Within DFT (r2SCAN), Sc4AlSnN (Cmcm) is found to have an absorption cross section per unit volume of a small sphere in water from 400 to 700 nm of 17 μm²/μm³ and an absorption cross section per unit volume of a small sphere in water from 700 to 1350 nm of 4.7 μm²/μm³.

Within DFT (r2SCAN), Sc3Pd12Sn (P4/mmm) is found to have an absorption cross section per unit volume of a small sphere in water from 400 to 700 nm of 10 μm²/μm³ and an absorption cross section per unit volume of a small sphere in water from 700 to 1350 nm of 4.7 μm²/μm³.

Ca2Pd4Si3 (Cmce) was studied in DFT (r2SCAN), where its absorption cross section per unit volume of a small sphere in water from 400 to 700 nm equals 26 μm²/μm³ and its absorption cross section per unit volume of a small sphere in water from 700 to 1350 nm equals 5.6 μm²/μm³.

HfTiMnFe (P4mm) was studied in DFT (r2SCAN), where its absorption cross section per unit volume of a small sphere in water from 400 to 700 nm equals 14 μm²/μm³ and its absorption cross section per unit volume of a small sphere in water from 700 to 1350 nm equals 7.4 μm²/μm³.

Within DFT (r2SCAN), SrMg10Zn2 (Fmmm) is found to have an absorption cross section per unit volume of a small sphere in water from 400 to 700 nm of 9.3 μm²/μm³ and an absorption cross section per unit volume of a small sphere in water from 700 to 1350 nm of 2.3 μm²/μm³.

Within DFT (r2SCAN), Ta2Nb2Ru (I4/mmm) is found to have an absorption cross section per unit volume of a small sphere in water from 400 to 700 nm of 12 μm²/μm³ and an absorption cross section per unit volume of a small sphere in water from 700 to 1350 nm of 3.3 μm²/μm³.

La2NbRh4As3 (P-4m2) was studied in DFT (r2SCAN), where its absorption cross section per unit volume of a small sphere in water from 400 to 700 nm equals 11 μm²/μm³ and its absorption cross section per unit volume of a small sphere in water from 700 to 1350 nm equals 4.4 μm²/μm³.

Within DFT (r2SCAN), La3Mg4Ni4 (Immm) is found to have an absorption cross section per unit volume of a small sphere in water from 400 to 700 nm of 18 μm²/μm³ and an absorption cross section per unit volume of a small sphere in water from 700 to 1350 nm of 4.9 μm²/μm³.

Zr2WMn3 (R-3m) was studied in DFT (r2SCAN), where its absorption cross section per unit volume of a small sphere in water from 400 to 700 nm equals 11 μm²/μm³ and its absorption cross section per unit volume of a small sphere in water from 700 to 1350 nm equals 3.5 μm²/μm³.

Y3HfSb5 (P63/mcm) was studied in r²SCAN+rVV10, where its absorption cross section per unit volume of a small sphere in water from 400 to 700 nm equals 12 μm²/μm³ and its absorption cross section per unit volume of a small sphere in water from 700 to 1350 nm equals 3.9 μm²/μm³.

Within DFT (r2SCAN), Y4Rh2Zn (P4/mmm) is found to have an absorption cross section per unit volume of a small sphere in water from 400 to 700 nm of 22 μm²/μm³ and an absorption cross section per unit volume of a small sphere in water from 700 to 1350 nm of 5.9 μm²/μm³.

Within DFT (r2SCAN), DyPt2Si (Pnma) is found to have an absorption cross section per unit volume of a small sphere in water from 400 to 700 nm of 14 μm²/μm³ and an absorption cross section per unit volume of a small sphere in water from 700 to 1350 nm of 5.1 μm²/μm³.

Within DFT (r2SCAN), TiRh3Ge2 (P6_3/mmc) is found to have an absorption cross section per unit volume of a small sphere in water from 400 to 700 nm of 8.5 μm²/μm³ and an absorption cross section per unit volume of a small sphere in water from 700 to 1350 nm of 4.2 μm²/μm³.

Within DFT (r2SCAN), BaSrAuGe2Si (Fmmm) is found to have an absorption cross section per unit volume of a small sphere in water from 400 to 700 nm of 12 μm²/μm³ and an absorption cross section per unit volume of a small sphere in water from 700 to 1350 nm of 6.5 μm²/μm³.

PdAuGe2 (P21/m) was studied in DFT (r2SCAN), where its absorption cross section per unit volume of a small sphere in water from 400 to 700 nm equals 14 μm²/μm³ and its absorption cross section per unit volume of a small sphere in water from 700 to 1350 nm equals 3.5 μm²/μm³.

ScIr2Ga4 (R-3m) was studied in DFT (r2SCAN), where its absorption cross section per unit volume of a small sphere in water from 400 to 700 nm equals 17 μm²/μm³ and its absorption cross section per unit volume of a small sphere in water from 700 to 1350 nm equals 7.3 μm²/μm³.

BaMg6Ga2 (P4/mmm) was studied in DFT (r2SCAN), where its absorption cross section per unit volume of a small sphere in water from 400 to 700 nm equals 13 μm²/μm³ and its absorption cross section per unit volume of a small sphere in water from 700 to 1350 nm equals 3.7 μm²/μm³.

CeCo4B4-type HoRh4B4 was studied in DFT (r2SCAN), where its absorption cross section per unit volume of a small sphere in water from 400 to 700 nm equals 14 μm²/μm³ and its absorption cross section per unit volume of a small sphere in water from 700 to 1350 nm equals 5.2 μm²/μm³.

Ba2RhPt3Sb4 (P-4m2) was studied in DFT (r2SCAN), where its absorption cross section per unit volume of a small sphere in water from 400 to 700 nm equals 23 μm²/μm³ and its absorption cross section per unit volume of a small sphere in water from 700 to 1350 nm equals 7.3 μm²/μm³.

Within DFT (r2SCAN), YGa3 (R-3m) is found to have an absorption cross section per unit volume of a small sphere in water from 400 to 700 nm of 10 μm²/μm³ and an absorption cross section per unit volume of a small sphere in water from 700 to 1350 nm of 2.9 μm²/μm³.

Within DFT (r2SCAN), Ba2Pd4PtSb3 (P-4m2) is found to have an absorption cross section per unit volume of a small sphere in water from 400 to 700 nm of 26 μm²/μm³ and an absorption cross section per unit volume of a small sphere in water from 700 to 1350 nm of 8.8 μm²/μm³.

Ba4Pt2Cl (R-3m) was studied in r²SCAN+rVV10, where its absorption cross section per unit volume of a small sphere in water from 400 to 700 nm equals 21 μm²/μm³ and its absorption cross section per unit volume of a small sphere in water from 700 to 1350 nm equals 12 μm²/μm³.

Within DFT (r2SCAN), Ti3NbGa2N2 (P3m1) is found to have an absorption cross section per unit volume of a small sphere in water from 400 to 700 nm of 13 μm²/μm³ and an absorption cross section per unit volume of a small sphere in water from 700 to 1350 nm of 5.2 μm²/μm³.

Ca2Pd6B (Fm-3m) was studied in DFT (r2SCAN), where its absorption cross section per unit volume of a small sphere in water from 400 to 700 nm equals 17 μm²/μm³ and its absorption cross section per unit volume of a small sphere in water from 700 to 1350 nm equals 3.8 μm²/μm³.

Ca3Cu4Sn4 (Immm) was studied in DFT (r2SCAN), where its absorption cross section per unit volume of a small sphere in water from 400 to 700 nm equals 15 μm²/μm³ and its absorption cross section per unit volume of a small sphere in water from 700 to 1350 nm equals 9.2 μm²/μm³.

Within DFT (r2SCAN), ScZr2Pd2 (P4/mbm) is found to have an absorption cross section per unit volume of a small sphere in water from 400 to 700 nm of 20 μm²/μm³ and an absorption cross section per unit volume of a small sphere in water from 700 to 1350 nm of 4.2 μm²/μm³.

Mg4PdGa2 (Cmmm) was studied in DFT (r2SCAN), where its absorption cross section per unit volume of a small sphere in water from 400 to 700 nm equals 15 μm²/μm³ and its absorption cross section per unit volume of a small sphere in water from 700 to 1350 nm equals 3.6 μm²/μm³.

Sr2Pt3Ga4Sn (P-4m2) was studied in DFT (r2SCAN), where its absorption cross section per unit volume of a small sphere in water from 400 to 700 nm equals 23 μm²/μm³ and its absorption cross section per unit volume of a small sphere in water from 700 to 1350 nm equals 5.6 μm²/μm³.

Within DFT (r2SCAN), base-centered orthorhombic (BCO) nitinol is found to have an absorption cross section per unit volume of a small sphere in water from 400 to 700 nm of 11 μm²/μm³ and an absorption cross section per unit volume of a small sphere in water from 700 to 1350 nm of 4.3 μm²/μm³.

Within DFT (r2SCAN), YNi5 (P6/mmm) is found to have an absorption cross section per unit volume of a small sphere in water from 400 to 700 nm of 16 μm²/μm³ and an absorption cross section per unit volume of a small sphere in water from 700 to 1350 nm of 4.2 μm²/μm³.

RhPdSn (Pnma) was studied in DFT (r2SCAN), where its absorption cross section per unit volume of a small sphere in water from 400 to 700 nm equals 20 μm²/μm³ and its absorption cross section per unit volume of a small sphere in water from 700 to 1350 nm equals 5.0 μm²/μm³.

Within DFT (r2SCAN), Cu3Te2Se (Imm2) is found to have an absorption cross section per unit volume of a small sphere in water from 400 to 700 nm of 54 μm²/μm³ and an absorption cross section per unit volume of a small sphere in water from 700 to 1350 nm of 3.9 μm²/μm³.